chalcopyrite CuAlS2 (I-42d), In substituting for Cu, 1 in 8
functional: HSE06 hybrid DFT
remark: doubtful: it includes the strain energy of another functional's geometry
substitution energy: 2.41 eV